Calculated properties

Formula	Case	Functional	Remark	Computed energy gap (counting any defect levels) [eV]
polar orthorhombic (Pca21) Hf₀.₅Zr₀.₅O₂ with Ba on 3.12% of the cation sites and compensating vacancies on 1.56% of the O sites	clamped to the polar phase's (001) plane at 0% biaxial strain, in its own lowest orientation, one quasi-random Zr16Hf15BaO63 cell	HSE06 on r2SCAN+rVV10 geometries	not checked against measurements	5.41
rock salt Al0.67Sc0.33N with Zn on 4.17% of the cation sites and O on 4.17% of the anion sites	stress-free, one quasi-random Al30Sc16Zn2N46O2 cell	HSE06 on r2SCAN+rVV10 geometries	this method missed its lab check	2.64